First-principles data

Calculations on a shorted capacitor of polar (Pca21) ZrO2 (001) between Al(110) electrodes (8 cation planes thick, fcc Al strained to fit the film, abrupt single-domain model, polarization counted from cubic fluorite, polarized from bottom to top, with one O moved from the film's outermost layer into the electrode at the bottom interface, one per 80 Å², neutral cell, planes counted from the interface that the polarization points away from) with r2SCAN+rVV10 (remark: not checked against measurements; the electrode is strained by up to 6.5%; an electrode reconstructed) yield a mean QTAIM charge of the cations in cation plane 1 of 2.43 e, a mean QTAIM charge of the cations in cation plane 2 of 2.67 e, a mean QTAIM charge of the cations in cation plane 3 of 2.68 e, a mean QTAIM charge of the cations in cation plane 4 of 2.68 e, a mean QTAIM charge of the cations in cation plane 5 of 2.68 e and a mean QTAIM charge of the cations in cation plane 6 of 2.68 e.
With r2SCAN+rVV10, we obtain for the W/o-HfO₂/W stack in short circuit ((001)-oriented Pca2_1 film, (110)-oriented metal) (8 cation planes thick, bcc W strained to fit the film, abrupt single-domain model, polarization counted from cubic fluorite, with 1/2 O removed for each outermost cation at its top interface, polarized away from the top interface, planes counted from the interface that the polarization points away from) (remark: not checked against measurements) a mean QTAIM charge of the cations in cation plane 1 of 2.30 e, a mean QTAIM charge of the cations in cation plane 2 of 2.65 e, a mean QTAIM charge of the cations in cation plane 3 of 2.65 e, a mean QTAIM charge of the cations in cation plane 4 of 2.65 e, a mean QTAIM charge of the cations in cation plane 5 of 2.65 e and a mean QTAIM charge of the cations in cation plane 6 of 2.66 e.
Calculations on a shorted capacitor of polar (Pca21) Hf0.5Zr0.5O2 (001) between Nb(001) electrodes (8 cation planes thick, ordered alloy, bcc Nb strained to fit the film, abrupt single-domain model, polarization counted from cubic fluorite, planes counted from the interface that the polarization points away from) with r2SCAN+rVV10 (remark: not checked against measurements) yield a mean QTAIM charge of the cations in cation plane 1 of 2.44 e, a mean QTAIM charge of the cations in cation plane 2 of 2.67 e, a mean QTAIM charge of the cations in cation plane 3 of 2.67 e, a mean QTAIM charge of the cations in cation plane 4 of 2.67 e, a mean QTAIM charge of the cations in cation plane 5 of 2.67 e and a mean QTAIM charge of the cations in cation plane 6 of 2.67 e.
With r2SCAN+rVV10, we obtain for a capacitor at V = 0 (film: wurtzite Al₀.₆₇Sc₀.₃₃N (0001), both electrodes: IrAl (001) with Ir termination) (8 cation planes thick, ordered alloy with zigzag chains of the rarer cation, CsCl-type IrAl strained to fit the film, abrupt single-domain model, polarized from bottom to top, with one N moved from the film's outermost layer into the electrode at the top interface, one per 83 Å², neutral cell, planes counted from the interface that the polarization points away from) (remark: not checked against measurements; the electrode is strained by up to 5.7%) a mean QTAIM charge of the cations in cation plane 1 of 2.21 e, a mean QTAIM charge of the cations in cation plane 2 of 2.23 e, a mean QTAIM charge of the cations in cation plane 3 of 2.23 e, a mean QTAIM charge of the cations in cation plane 4 of 2.23 e, a mean QTAIM charge of the cations in cation plane 5 of 2.23 e and a mean QTAIM charge of the cations in cation plane 6 of 2.22 e.
Calculations on a shorted MIM capacitor with a wurtzite Al₀.₆₇Sc₀.₃₃N(0001) dielectric and Mo(110) electrodes (8 cation planes thick, ordered alloy with zigzag chains of the rarer cation, bcc Mo strained to fit the film, single domain, with Si in place of all the outermost cations at its top interface, polarized toward the top interface, planes counted from the interface that the polarization points away from) with r2SCAN+rVV10 (remark: not checked against measurements) yield a mean QTAIM charge of the cations in cation plane 1 of 2.18 e, a mean QTAIM charge of the cations in cation plane 2 of 2.23 e, a mean QTAIM charge of the cations in cation plane 3 of 2.23 e, a mean QTAIM charge of the cations in cation plane 4 of 2.23 e, a mean QTAIM charge of the cations in cation plane 5 of 2.22 e and a mean QTAIM charge of the cations in cation plane 6 of 2.23 e.
With r2SCAN+rVV10, we obtain for the Ru/o-Hf₀.₅Zr₀.₅O₂/Ru stack in short circuit ((111)-oriented Pca2_1 film, (0001)-oriented metal) (6 cation planes thick, ordered alloy, hcp Ru strained to fit the film, abrupt single-domain model, polarization counted from cubic fluorite, polarized from bottom to top, with one O vacancy just under cation plane 6 from the bottom (by its place in the cubic fluorite), on a site that is fourfold in the bulk, one per 45 Å², neutral cell, planes counted from the interface that the polarization points away from) (remark: not checked against measurements; the vacancy moved to another sort of site, and these values are for that one) a mean QTAIM charge of the cations in cation plane 1 of 2.57 e, a mean QTAIM charge of the cations in cation plane 2 of 2.67 e, a mean QTAIM charge of the cations in cation plane 3 of 2.67 e, a mean QTAIM charge of the cations in cation plane 4 of 2.67 e, a mean QTAIM charge of the cations in cation plane 5 of 2.67 e and a mean QTAIM charge of the cations in cation plane 6 of 2.41 e.
Calculations on the Rh(111)/Pca2_1-Hf₀.₅Zr₀.₅O₂(111)/Rh(111) junction in short circuit (6 cation planes thick, ordered alloy, fcc Rh strained to fit the film, abrupt single-domain model, polarization counted from cubic fluorite, with 1 O removed for each outermost cation at its top interface, polarized toward the top interface, planes counted from the interface that the polarization points away from) with r2SCAN+rVV10 (remark: not checked against measurements) yield a mean QTAIM charge of the cations in cation plane 1 of 2.58 e, a mean QTAIM charge of the cations in cation plane 2 of 2.67 e, a mean QTAIM charge of the cations in cation plane 3 of 2.67 e, a mean QTAIM charge of the cations in cation plane 4 of 2.67 e, a mean QTAIM charge of the cations in cation plane 5 of 2.67 e and a mean QTAIM charge of the cations in cation plane 6 of 2.10 e.